Computed values

crystal	case	functional	remark	most stable defect charge state with the Fermi energy at the amorphous InGaZnO₄ valence-band edge [e]	q at E_F = E_CBM of amorphous InGaZnO₄ [e]
an O vacancy with 2 N in place of 2 O beside it near the interface of amorphous SiO2 on amorphous InGaZnO4 (model 2)	1.3 Å into the amorphous InGaZnO4 from interface 2	HISS	one site in one model; shallow levels aren't counted; a nearby site is lower; a lower state of another sort isn't counted; the defect moves or rebonds away from this site; includes a wider rearrangement of the stack	4	0.00
vacant O site with SH introduced, near the interface of amorphous Al₂O₃ on amorphous InGaZnO₄	a-InGaZnO₄ side of interface 1, d = 0.2 Å	HISS	one site in one model; shallow levels aren't counted; the passivant doesn't stay bonded at the defect	4	1